Calculated properties

interstitial H near the SiO2/Si(110) interface, 7.5 Å into the Si from interface 2, bonded to 2 Si at charge +1, bonded to 1 Si at charge -1 by HISS (remark: one site in one model; the same calculation in HSE06 missed its lab check) -> effective correlation energy U (charge 0) -0.34 eV
Si vacancy near the SiO2/4H-SiC(0001) and (000-1) interfaces, 0.7 Å into the 4H-SiC from interface 1, the Si face, (0001), of 4H-SiC against SiO2, at a site bonded to 3 C + 1 O by HISS (remark: one site in one model; the defect moves or rebonds away from this site; includes a wider rearrangement of the stack; its rebonding leaves an atom further out short of a bond; a broken-symmetry spin state; the same calculation in HSE06 missed its lab check) -> effective correlation energy U (charge 0) -0.21 eV
a Ge dangling bond (backed by three Si) near the interface of SiO2 on relaxed Si0.75Ge0.25(001), 0.6 Å into the Si0.75Ge0.25 from interface 2 by r²SCAN (remark: one site in one model; the same calculation in HSE06 failed its lab check on Si and SiC) -> effective correlation energy U (charge 0) 0.89 eV
interstitial H near the Si3N4/Si(001) interface, 0.3 Å on the Si side of interface 2, coordinated by 1 N at charge +1 and by 1 Si at charge -1 by HISS (remark: one site in one model; the H stays a proton, with its electrons on the stack's own atoms; the same calculation in HSE06 missed its lab check) -> effective correlation energy U (charge 0) -0.40 eV
V_N near the Si3N4/Al0.25Ga0.75N interface on the polar faces of Al0.25Ga0.75N, 1.2 Å into the amorphous Si3N4 from interface 1, the metal face, (0001), of Al0.25Ga0.75N against Si3N4, at a site bonded to 1 Ga + 2 Si by r²SCAN (remark: one site in one model; the same calculation in HSE06 missed its lab check) -> effective correlation energy U (charge +2) -0.53 eV, effective correlation energy U (charge +1) 2.19 eV, effective correlation energy U (charge 0) 0.22 eV
V_O defect in the interface region of a-SiO2 on a-InGaZnO4, interface model 2, at a depth of 1.7 Å in amorphous SiO2 from interface 1, 2-fold coordinated by Si by r²SCAN (remark: one site in one model; a nearby site is lower; a lower state of another sort isn't counted; includes a wider rearrangement of the stack; not converged with the cell's size; the same calculation in HSE06 missed its lab check) -> effective correlation energy U (charge +1) -0.61 eV
nitrogen substituting for oxygen in amorphous InGaZnO4 generated with a cooling rate of 270 K/ps, mean of the values at the individual sites by r²SCAN (remark: a learned potential made the glass; not checked against measurements, and a related check on crystals missed; a single hole may be bound too weakly) -> effective correlation energy U 0.16 eV
molecular O2 trapped interstitially in an amorphous In/Ga/Zn oxide, In:Ga:Zn = 1:3:6, void-adjacent site where it sits as triplet O2 in charge state 0, neither O bonded to a metal by HISS (remark: a learned potential made the glass; not checked against measurements, and a related check on crystals missed; one site in one model) -> effective correlation energy U -0.31 eV
an O vacancy near the interface of Al2O3 on Al0.25Ga0.75N(0001), 2.7 Å into the amorphous Al2O3 from interface 1, the Ga face, (0001), of Al0.25Ga0.75N against Al2O3, at a site bonded to 4 Al by TASK (remark: one site in one model; includes a wider rearrangement of the stack; not converged with the cell's size; a lower structure may be missing; the same calculation in HSE06 missed its lab check) -> effective correlation energy U (charge +1) -1.34 eV
interstitial H near the a-ZrO2/a-Al2O3 interface, depth of 1.7 Å in amorphous Al2O3 from interface 1, 1 O neighbor(s) in charge state +1, 1 Al neighbor(s) in charge state -1 by HSE06 (remark: one site in one model; the H stays a proton, with its electrons on the stack's own atoms; this method missed its lab check) -> effective correlation energy U (charge 0) -1.56 eV
a-In-Ga-O (In:Ga = 1:2) containing an O_i defect, at a site where it relaxes in charge state 0 to a peroxide ion, with O–Ga bonds of 1.90 and 2.05 Å on one O and 1.97 and 2.01 Å on the other by DD-PBE0 (remark: a learned potential made the glass; not checked against measurements, and a related check on crystals missed; a single hole may be bound too weakly; one site in one model; includes a lasting rearrangement of the glass) -> effective correlation energy U -1.04 eV
N on O's site in amorphous Ga-Zn oxide (Ga:Zn = 1:5), at an O site originally bonded to Ga at 1.80 Å, Ga at 1.82 Å, Zn at 1.96 Å by r²SCAN (remark: a learned potential made the glass; not checked against measurements, and a related check on crystals missed; a single hole may be bound too weakly; one site in one model; includes a lasting rearrangement of the glass; the holes would rather be in the valence band) -> effective correlation energy U 1.20 eV
O interstitial in 2:1:2 (In:Ga:Zn) amorphous In-Ga-Zn oxide, at a site where it rests at charge 0 as a peroxide ion, with O bonded to Zn at 1.99 Å, Zn at 2.05 Å, and O bonded to Ga at 2.10 Å, In at 2.24 Å, Zn at 2.25 Å by HSE06 (relaxed in HSE06) (remark: a learned potential made the glass; not checked against measurements, and a related check on crystals missed; one site in one model) -> effective correlation energy U -0.59 eV
O interstitial in 2:1:1 (In:Ga:Zn) amorphous In-Ga-Zn oxide, at a site where it rests at charge 0 as a peroxide ion, with O bonded to Zn at 2.09 Å, Zn at 2.13 Å, In at 2.36 Å, and O bonded to Ga at 1.95 Å, Zn at 2.08 Å, In at 2.36 Å by HISS (remark: a learned potential made the glass; not checked against measurements, and a related check on crystals missed; a single hole may be bound too weakly; one site in one model; includes a lasting rearrangement of the glass) -> effective correlation energy U -1.47 eV
an O vacancy near the interface of Al2O3 on GaN(0001), 2.9 Å into the amorphous Al2O3 from interface 2, the N face, (000-1), of GaN against Al2O3, at a site bonded to 3 Al by HSE06 (remark: one site in one model; includes a wider rearrangement of the stack; a lower structure may be missing; this method missed its lab check) -> effective correlation energy U (charge +1) -0.71 eV
interstitial H near the GeO2/Ge(001) interface, 6.3 Å into the Ge from interface 1, bonded to 2 Ge at charge +1, bonded to 1 Ge at charge -1 by HISS (remark: one site in one model; its depth differs with its charge; the same calculation in HSE06 missed its lab check) -> effective correlation energy U (charge 0) -0.55 eV
N on O's site in amorphous In-Ga-Zn oxide (In:Ga:Zn = 5:1:3), at an O site originally bonded to Zn at 1.99 Å, In at 2.08 Å, Zn at 2.12 Å, In at 2.19 Å by r²SCAN (remark: a learned potential made the glass; not checked against measurements, and a related check on crystals missed; a single hole may be bound too weakly; one site in one model; may include the glass's own relaxation) -> effective correlation energy U 0.20 eV
interstitial H near the a-Al2O3/a-InGa3Zn2O8 interface, depth of 2.4 Å in amorphous Al2O3 from interface 2, 1 O neighbor(s) in charge state +1, 2 Al neighbor(s) in charge state -1 by HISS (remark: one site in one model; the same calculation in HSE06 missed its lab check) -> effective correlation energy U (charge 0) -3.72 eV
a-Hf0.5Zr0.5O2/a-SiO2 interface with a nearby oxygen vacancy, at a depth of 0.3 Å in amorphous Hf0.5Zr0.5O2 from interface 1, with 1 Si and 1 Zr nearest neighbors by HSE06 (remark: one site in one model; a lower structure may be missing; this method missed its lab check) -> effective correlation energy U (charge +1) -1.66 eV
nitrogen incorporated in place of oxygen in an amorphous Ga-Zn-O network (Ga-to-Zn ratio of 1 to 2), fourfold O site in the pristine host, with Ga at 1.87 Å and Zn at 1.99, 2.20 and 2.21 Å by DD-PBE0 (remark: a learned potential made the glass; not checked against measurements, and a related check on crystals missed; a single hole may be bound too weakly; one site in one model) -> effective correlation energy U 0.75 eV
interstitial H near the interfaces of ZrO2 on an interfacial SiO2 layer on Si(001), depth 6.5 Å in Si at interface 1 (top (001) Si face against SiO2), bonded to 2 Si in charge state +1 and to 1 Si in charge state -1 by HISS (remark: one site in one model; its depth differs with its charge; the same calculation in HSE06 missed its lab check) -> effective correlation energy U (charge 0) -0.20 eV
molecular O2 interstitial defect in amorphous InZnO (In/Zn = 1/3), at a site beside a void where it rests at charge 0 as a triplet O2 molecule, with O bonded to Zn at 2.23 Å, and O bonded to In at 2.48 Å by r²SCAN (remark: a learned potential made the glass; not checked against measurements, and a related check on crystals missed; one site in one model; in a larger cell the conduction band may take its electrons) -> effective correlation energy U 0.95 eV
N on O's site in amorphous In-Ga-Zn oxide (In:Ga:Zn = 3:1:1), at an O site originally bonded to Ga at 1.85 Å, Ga at 1.95 Å, In at 2.16 Å by HSE06 (remark: a learned potential made the glass; not checked against measurements, and a related check on crystals missed; a single hole may be bound too weakly; one site in one model) -> effective correlation energy U 0.20 eV
a Si dangling bond (backed by three Si) near the interface of Al-doped HfO2/SiO2 on Si(001), 0.7 Å into the Si from interface 4, the lower (001) face of Si against SiO2 by HSE06 (remark: one site in one model; this method failed its lab check) -> effective correlation energy U (charge 0) 0.89 eV
holes self-trapped as a peroxide in the +2 charge state in amorphous indium zinc oxide (In:Zn atomic ratio 1:5), localized within a few Å of a VBM O site, initially with d(O–Zn) = 1.97, 1.98, 2.09 Å and d(O–In) = 2.10 Å by HSE06 (relaxed in HSE06) (remark: a learned potential made the glass; not checked against measurements, and a related check on crystals missed; one site in one model) -> effective correlation energy U -0.64 eV
O-site N dopant in amorphous InGaZnO (In/Ga/Zn = 3/1/2), mean of the values at the individual sites by DD-PBE0 (remark: a learned potential made the glass; not checked against measurements, and a related check on crystals missed; a single hole may be bound too weakly) -> effective correlation energy U -0.05 eV
an interstitial O2 molecule in amorphous In-Ga-Zn oxide (In:Ga:Zn = 3:2:1), at a site beside a void where it rests at charge 0 as a triplet O2 molecule, with O bonded to no metal, and O bonded to no metal by DD-PBE0 (remark: a learned potential made the glass; not checked against measurements, and a related check on crystals missed; one site in one model) -> effective correlation energy U 0.67 eV
O dangling bond backed by one Hf near the amorphous HfO2/monolayer MoS2 interface, z = 2.0 Å into amorphous HfO2, with z = 0 at interface 1 by r2SCAN+rVV10 (remark: one site in one model; the same calculation in HSE06 missed its lab check) -> effective correlation energy U (charge 0) 0.30 eV
a-Al2O3/a-In3GaZn2O8 interface with a nearby oxygen vacancy, at a depth of 5.2 Å in amorphous Al2O3 from interface 1, 4-fold coordinated by Al by TASK (remark: one site in one model; a nearby site is lower; a lower state of another sort isn't counted; a lower structure may be missing; the same calculation in HSE06 missed its lab check) -> effective correlation energy U (charge +1) -0.40 eV
dangling-bond center P2O≡In• near the interface between Al2O3 and an In-terminated InP(001) substrate, 0.4 Å into the InP from interface 1, its upper cation-terminated (001) face against Al2O3 by HSE06 (remark: one site in one model; includes a wider rearrangement of the stack; this method failed its lab check on Si and SiC) -> effective correlation energy U (charge 0) 0.12 eV
peroxide defect formed by hole self-trapping (charge state +2) in amorphous In-Ga-Zn-O (In:Ga:Zn = 1:4:1), on atoms within a few angstroms of one oxygen site at the valence band top, originally bonded to gallium at 1.80 Å, indium at 2.07 Å and zinc at 2.09 Å by HSE06 (remark: a learned potential made the glass; not checked against measurements, and a related check on crystals missed; a single hole may be bound too weakly; one site in one model; includes a lasting rearrangement of the glass) -> effective correlation energy U -1.54 eV
holes self-trapped as a peroxide in the +2 charge state in amorphous indium gallium oxide (In:Ga atomic ratio 1:1), on atoms within a few Å of an O site at the top of the valence band, originally bonded to In at 2.00 Å, In at 2.04 Å by r²SCAN (remark: a learned potential made the glass; not checked against measurements, and a related check on crystals missed; a single hole may be bound too weakly; one site in one model; includes a lasting rearrangement of the glass; the holes would rather be in the valence band) -> effective correlation energy U -0.37 eV